When interstitial oxygen in amorphous indium gallium zinc oxide (In:Ga:Zn = 2:3:1) (at a site where it rests at charge 0 as a peroxide ion, with O bonded to In at 2.12 Å, In at 2.19 Å, and O bonded to Ga at 2.00 Å, Ga at 2.03 Å, Fermi level at the conduction band minimum, against ½O2) is calculated with DD-PBE0 (remark: a learned potential made the glass; not checked against measurements, and a related check on crystals missed; one site in one model), the ΔEf (charge 0) is 1.11 eV and the ΔEf (charge -2) is -2.19 eV.
When adsorbed CH₃N(C)CH₂ on Ru(0001) is calculated with rev-vdW-DF2 (remark: this method missed its lab check), the reaction energy to form it from the gases CH₄, NH₃ and H₂ is 2.46 eV.
When SiCl₂I(ads) on Si-terminated WSi₂(112), tetragonal phase is calculated with rev-vdW-DF2 (remark: this method missed its lab check), the formation energy relative to HCl(g), SiH₄(g), HI(g) and H₂(g) is -3.56 eV.
We ran RPBE//rev-vdW-DF2 on CH₃CH on Si-terminated hexagonal MoSi₂(101̄1) (remark: the same calculation in rev-vdW-DF2 missed its lab check) and found that its formation energy w.r.t. CH₄(g) + H₂(g) is 1.55 eV.
We ran optB88-vdW//rev-vdW-DF2 on adsorbed Mo(C₂H₅)F₃ on Mo(110) (remark: the same calculation in rev-vdW-DF2 missed its lab check) and found that its ΔE_form (ref. Mo(s), CH₄(g), HF(g), H₂(g)) is -2.37 eV.
When CH₃N(CH₃)CH₂C(CH₂)O adsorbed at the Ni-terminated (100) face of δ-Ni₂Si, with axes b < a < c is calculated with optB88-vdW//rev-vdW-DF2 (remark: the same calculation in rev-vdW-DF2 missed its lab check), the formation energy relative to CH₄(g), H₂O(g), NH₃(g) and H₂(g) is 3.43 eV.
We ran DFT-HSE06 on oxygen vacancy, amorphous InGaZnO₄, 3 K/ps cooling (mean over 6 sites with 1 In + 1 Ga + 2 Zn around the O site, Fermi level at the conduction band minimum, against ½O2) (remark: a learned potential made the glass; not checked against measurements; some of its traps are shallow in r2SCAN, and may ionise in a larger cell) and found that its ΔEf (charge 0) is 3.59 eV.
We ran RPBE//rev-vdW-DF2 on IrH(PF₃) adsorbed on the Al/Ir termination of IrAl(110) (remark: the same calculation in rev-vdW-DF2 missed its lab check) and found that its ΔE_form (ref. Ir(s), HF(g), PH₃(g), H₂(g)) is -1.72 eV.
We ran HISS on F on O's site in amorphous In-Ga-Zn oxide (In:Ga:Zn = 2:1:3) (at an O site originally bonded to Zn at 1.89 Å, In at 2.05 Å, In at 2.12 Å, Fermi level at the conduction band minimum, against ½F2 and ½O2) (remark: a learned potential made the glass; not checked against measurements; one site in one model; includes a lasting rearrangement of the glass) and found that its ΔEf (charge -1) is 0.19 eV.
We ran DD-PBE0 on N on O's site in amorphous In-Zn oxide (In:Zn = 1:1) (at an O site originally bonded to Zn at 1.95 Å, In at 2.07 Å, Zn at 2.08 Å, In at 2.14 Å, Fermi level at the conduction band minimum, against ½N2 and ½O2) (remark: a learned potential made the glass; not checked against measurements, and a related check on crystals missed; one site in one model) and found that its ΔEf (charge +1) is 6.20 eV and its ΔEf (charge -1) is 3.73 eV.
We ran optB88-vdW//rev-vdW-DF2 on adsorbed HCO on the Si termination of C49-TiSi₂(021) (indexed with a < c < b) (remark: the same calculation in rev-vdW-DF2 missed its lab check) and found that its reaction energy to form it from the gases CH₄, H₂O and H₂ is 1.18 eV.
When interstitial H near the interface of Al2O3 on Al0.25Ga0.75N(0001) (1.2 Å into the amorphous Al2O3 from interface 1, the Ga face, (0001), of Al0.25Ga0.75N against Al2O3, bonded to 1 O at charge +1, bonded to 1 Al at charge -1, Fermi level at the VBM of Al0.25Ga0.75N, against H2 molecules) is calculated with HISS (remark: one site in one model; the H stays a proton, with its electrons on the stack's own atoms; not checked against measurements), the ΔEf, charge state 0 is 1.57 eV.
We ran RPBE//rev-vdW-DF2 on IrF adsorbed on Ir(111) already carrying 7.8 O adatoms per square nanometre (1.03 nm² of surface per periodic cell) (remark: the same calculation in rev-vdW-DF2 missed its lab check on clean surfaces) and found that its formation energy E_f with respect to solid iridium and gaseous HF and H₂ is 1.68 eV and its change in adsorption energy relative to the clean surface (positive = weaker binding) is 0.98 eV.
When molecular N₂ trapped interstitially in an amorphous In/Ga/Zn oxide, In:Ga:Zn = 3:2:1 (at the edge of a void, where it stays intact as N₂ at net charge 0, one N attached to Zn at 2.43 Å and the other with no metal neighbor, electron chemical potential at the CBM, N₂ gas reservoir) is calculated with DD-PBE0 (remark: a learned potential made the glass; not checked against measurements; without dispersion; one site in one model), the ΔEf (charge 0) is 1.53 eV.
We ran RPBE//rev-vdW-DF2 on adsorbed CH₂C on the Si-terminated (011) facet of PtSi (axes chosen so that b < a < c) (remark: the same calculation in rev-vdW-DF2 missed its lab check; the surface itself rearranges) and found that its formation energy w.r.t. CH₄(g) + H₂(g) is 3.42 eV.
When molecular O₂ trapped interstitially in an amorphous In/Ga/Zn oxide, In:Ga:Zn = 5:1:6 (EF = EC, O₂ gas reference, site bordering a void, molecular O₂ with S = 1 for q = 0, O–Zn bond length 2.27 Å, other O without metal bonds) is calculated with DD-PBE0 (remark: a learned potential made the glass; not checked against measurements, and a related check on crystals missed; without dispersion; one site in one model), the ΔEf (charge 0) is 1.17 eV, the ΔEf (charge -1) is 0.15 eV and the ΔEf (charge -2) is -0.58 eV.